First-principles data

We ran r2SCAN+rVV10 on AgVCl4 (Fdd2, No. 43) and found that its computed band-gap energy is 0.56 eV. When half-Heusler ScPtSb (F-43m, No. 216) is calculated with the RPA on formation and cohesion (on PBE's orbitals), the energy of formation from the elements within the RPA is -1.24 eV per atom. When K3Mg2Ti2F13 (I4/mmm, No. 139) is calculated with r2SCAN+U, the formation enthalpy is -3.57 eV per atom. When Rb2PtBr2Cl4 (I4/mmm, No. 139) is calculated with DFT (PBE), the density ρ is 3.91 g cm⁻³, the decomposition energy (negative if stable) is 3 meV/atom and the atomization energy per atom is 2.93 eV per atom. When ZnNi(CN)2 (P3m1, No. 156) is calculated with r2SCAN meta-GGA, the formation enthalpy is 0.30 eV per atom. We ran r2SCAN meta-GGA on Ca2Rh3Be (R-3m, No. 166) and found that its cell volume per atom is 16.6 Å³/atom. We ran r2SCAN meta-GGA on NaIr3B2 (P6/mmm, No. 191) and found that its total magnetic moment per atom is 0.00 μ_B/atom. When Au2IBr (Cmme, No. 67) (gap: HSE06, wavelength: 589, thickness: 500) is calculated with r2SCAN+rVV10 with independent particles and HSE06's gap, the independent-particle electronic dielectric constant is 6.36. When Y7Sc2P (R-3m, No. 166) is calculated with r2SCAN meta-GGA, the cell volume per atom is 30.4 Å³/atom. We ran r2SCAN+rVV10 on Ca2(CN2)I2 (C2/m, No. 12) and found that its density ρ is 3.50 g cm⁻³, its decomposition energy (negative if stable) is 13 meV/atom and its atomization energy per atom is 4.90 eV per atom. When Sr7Co2O10 (Imm2, No. 44) is calculated with r2SCAN meta-GGA, the cell volume per atom is 14.9 Å³/atom. When B2SO6 (I-42d, No. 122) is calculated with DFT (PBE), the formation enthalpy is -1.76 eV per atom.